First-principles data

Formula; Functional; Result
P63/mmc V2GaC(0001) on F-43m ZnS(111)A; r2SCAN+rVV10; shortest distance across 2.26 Å
platinum(110) [Fm-3m] deposited on SrNiF6(11-20) [R-3m]; r2SCAN+rVV10; "shortest distance across 2.08 Å; interface dipole -2.06 eV"
vanadium diboride (10-11) [P6/mmm] deposited on lithium antimonide (111) [Fm-3m]; r2SCAN+rVV10; "shortest distance across 2.14 Å; interface dipole 2.08 eV"
aluminum(100) [Fm-3m] deposited on zirconia(110) [P21/c], coincidence cell 2; r2SCAN+rVV10; "shortest distance across 1.81 Å; interface dipole 1.68 eV"
Ta2AlC(0001) [P63/mmc] deposited on germanium nitride (10-10) [P31c]; r2SCAN+rVV10; "shortest distance across 2.05 Å; interface dipole 1.21 eV"
hafnium diboride (10-11) [P6/mmm] deposited on gallium phosphide (110) [F-43m]; r2SCAN+rVV10; "shortest distance across 1.95 Å; interface dipole -0.210 eV"
Pd5B2(100) [C2/c] deposited on ZnPdF6(01-12) [R-3]; r2SCAN+rVV10; "shortest distance across 1.32 Å; interface dipole -4.08 eV"
Ru4Si3(001) [Pnma] deposited on Th2N2Te(102) [I4/mmm]; r2SCAN+rVV10; "shortest distance across 1.77 Å; interface dipole 1.50 eV"
barium oxide (100) [Fm-3m] deposited on silicon(100) [Fd-3m], coincidence cell 2; r2SCAN+rVV10; "shortest distance across 1.65 Å; interface dipole -2.73 eV"
gallium nitride (10-10) [P63mc] deposited on CaPtO3(001) [Cmcm]; r2SCAN+rVV10; shortest distance across 1.87 Å
I-4 Ni3P(110) on P4/nmm ThOTe(001); r2SCAN+rVV10; "shortest distance across 2.47 Å; interface dipole 0.140 eV"
Pm-3m NdCd(100) on R-3c InF3(11-20); r2SCAN+rVV10; "shortest distance across 2.24 Å; interface dipole -2.94 eV"